Compound	Space group	Functional	Volume [Å^3/atom]
MgLa4Ag2Zn	R-3m	r2SCAN+D3(BJ)-ATM	27.8
Ag₅Si	Amm2	r²SCAN	16.9
CaFe₂B₂	I4/mmm	SevenNet-l3i5 (machine-learned potential)	13.2
ordered NbReS₃.₅Te₀.₅	Pm	rVV10	19.9